Calculated properties

CoGa2Y (space group Cmcm) | r²SCAN | mean atomic volume: 17.2 Å³ per atom
LaBi2O4I (space group P4/mmm) | HSE06 | calculated direct band gap: 2.54 eV
I2Mg2Te (space group R-3m) | HSE06+D3 | mean atomic volume: 29.1 Å³ per atom
AsTeSe4 (space group C2/m) | vdW-DF-cx | total magnetic moment per atom: 0.00 μ_B/atom